First-principles data

Calculations on a neutral missing oxygen atom (v<sub>O</sub>) (site 2 of 7) in sodium hexatitanate (C2/m) (supercell of 42 atoms) with DD-PBE0 (remark: doubtful: the run may have ended in a false, metastable or unconverged electronic or spin state) yield a calculated highest occupied to lowest unoccupied eigenvalue gap of 0.000 eV.

With PBEsol, we obtain for a neutral missing zinc atom (v<sub>Zn</sub>) (site 4 of 4) in Mg<sub>3</sub>Zn<sub>4</sub>Se<sub>7</sub> (R3m) (supercell of 42 atoms) a calculated highest occupied to lowest unoccupied eigenvalue gap of 0.000 eV.

Calculations on a neutral Ru vacancy (site 2 of 3) in Ti2Ru3Sb2 (R3m) (28-atom cell) with HLE17 yield a calculated highest occupied to lowest unoccupied eigenvalue gap of 0.000 eV.

With LDA, we obtain for a neutral missing indium atom (v<sub>In</sub>) (site 5 of 6) in In<sub>6</sub>GaNAs<sub>6</sub> (Cm) (supercell of 42 atoms) a calculated highest occupied to lowest unoccupied eigenvalue gap of 0.000 eV.

With SOGGA11, we obtain for Pb substituting for Sn (next to 6 Se) in HfSnS2Se2 (P3m1) (1 in 8) a calculated highest occupied to lowest unoccupied eigenvalue gap of 0.259 eV.

With r2SCANh, we obtain for Ga substituting for Sn in RbSn2Cl5 (I4/mcm) (12.5% Ga) a calculated highest occupied to lowest unoccupied eigenvalue gap of 2.006 eV, a net magnetic moment of the simulation cell (spin only) of 1 μ_B and a maximum spin magnetic moment on a single atom of 0.411 μ_B.

Calculations on neutral antisite lithium on the chlorine sublattice (Li<sub>Cl</sub>) in Cs<sub>2</sub>LiRhCl<sub>6</sub> (P-3m1) (supercell of 30 atoms) with r2SCAN+D3(BJ) yield a calculated highest occupied to lowest unoccupied eigenvalue gap of 0.548 eV.

With TM, we obtain for a phosphorus dopant on a sulfur site (P<sub>S</sub>) in stannite Ag<sub>2</sub>CdSnS<sub>4</sub> (substitution level 1/16) a calculated highest occupied to lowest unoccupied eigenvalue gap of 0.000 eV.

With HSE12, we obtain for Ru substituting for Si in K2NiF4-type Ca2SiO4 (I4/mmm) (1 in 5) a calculated highest occupied to lowest unoccupied eigenvalue gap of 2.628 eV, a net magnetic moment of the simulation cell (spin only) of 2 μ_B and a maximum spin magnetic moment on a single atom of 1.254 μ_B.

With HSE06, we obtain for a rhodium dopant on a calcium site (Rh<sub>Ca</sub>) in orthorhombic calcium zirconate (substitution level 1/8) a calculated highest occupied to lowest unoccupied eigenvalue gap of 2.969 eV, a net magnetic moment of the simulation cell (spin only) of 3 μ_B and a maximum spin magnetic moment on a single atom of 2.198 μ_B.

Calculations on a tin dopant on a bismuth site (Sn<sub>Bi</sub>) (site 3 of 3) in BiTeO<sub>4</sub> (C2) (substitution level 1/4) with HSE03 yield a calculated highest occupied to lowest unoccupied eigenvalue gap of 1.040 eV, a net magnetic moment of the simulation cell (spin only) of 1 μ_B and a maximum spin magnetic moment on a single atom of 0.263 μ_B.

With HSE06, we obtain for a bismuth dopant on a selenium site (Bi<sub>Se</sub>) in stannite-type Cu<sub>2</sub>HgSnSe<sub>4</sub> (substitution level 1/16) a calculated highest occupied to lowest unoccupied eigenvalue gap of 0.000 eV.